{"formula": "single Zn adatom on the Ag(100) surface", "xc": "transition-state theory on r2SCAN+rVV10", "remark": "this method missed its lab check on barriers; the prefactor is assumed, and may be tenfold off", "atomic exchange rate per path, adatom with surface atom, at 25 °C [s⁻¹]": 11000, "atomic exchange rate per path, adatom with surface atom, at 100 °C [s⁻¹]": 600000, "atomic exchange rate per path, adatom with surface atom, at 250 °C [s⁻¹]": 5.6e+07, "atomic exchange rate per path, adatom with surface atom, at 400 °C [s⁻¹]": 6.9e+08}
{"formula": "single Ga adatom on the Cu(110) surface", "xc": "transition-state theory on r2SCAN+rVV10", "remark": "this method missed its lab check on barriers; the prefactor is assumed, and may be tenfold off", "atomic exchange rate per path, adatom with surface atom, at 25 °C [s⁻¹]": 1.5e+07, "atomic exchange rate per path, adatom with surface atom, at 100 °C [s⁻¹]": 1.6e+08, "atomic exchange rate per path, adatom with surface atom, at 250 °C [s⁻¹]": 2.5e+09, "atomic exchange rate per path, adatom with surface atom, at 400 °C [s⁻¹]": 1.1e+10}